Calculated properties

r²SCAN run on V_O–F pair near the Al2O3/GaN(0001) heterointerface, depth 1.1 Å in a-Al2O3 from interface 1 with the Ga face (0001) of GaN (remark: one site in one model; one charge is only metastable; includes a wider rearrangement of the stack; its depth differs with its charge; the same calculation in HSE06 missed its lab check) finished: transition level above valence band of GaN (+1/-1) = 2.67 eV
HISS run on an N vacancy with added 2 F near the interface of HfO2 on GaN(0001), 1.5 Å into the GaN from interface 1, the Ga face, (0001), of GaN against HfO2 (remark: one site in one model; a metastable level in HSE06; the same calculation in HSE06 missed its lab check) finished: transition level above valence band of GaN (0/-1) = 3.31 eV
r²SCAN run on gallium vacancy near the interface of Al2SiO5 with the (0001) surface of GaN, 6.1 Å into GaN from interface 1, Ga-face GaN (0001) / Al2SiO5, 4-fold N coordination (remark: one site in one model; one charge is only metastable; the defect moves or rebonds away from this site; a broken-symmetry spin state; the same calculation in HSE06 missed its lab check) finished: transition level above valence band of GaN (+2/+1) = -0.01 eV
r²SCAN run on V_N–F pair near the SiO2/GaN(1-100) heterointerface, in the GaN, 0.5 Å away from interface 1 (remark: one site in one model; the same calculation in HSE06 missed its lab check) finished: transition level above valence band of GaN (+2/0) = 1.17 eV
HISS run on interstitial H near the interface of pseudomorphic Al0.5Ga0.5N on GaN(0001), 6.3 Å into the Al0.5Ga0.5N from interface 1, the Ga face, (0001), of GaN against Al0.5Ga0.5N, bonded to 1 Ga + 1 N at charge +1, bonded to 1 Al + 2 Ga at charge -1 (remark: one site in one model; one charge is only metastable; the H stays a proton, with its electrons on the stack's own atoms; its depth differs with its charge; the same calculation in HSE06 missed its lab check) finished: transition level above valence band of GaN (+1/0) = 4.26 eV
TASK run on near-interface N vacancy complexed with 2 H atoms for Si3N4 on the polar faces of GaN, 6.0 Å from the Si3N4/N-face GaN(000-1) interface (interface 2), on the GaN side (remark: one site in one model; a metastable level in HSE06; its depth differs with its charge; the same calculation in HSE06 missed its lab check) finished: transition level above valence band of GaN (+3/+2) = 1.93 eV, transition level above valence band of GaN (+2/+1) = 0.68 eV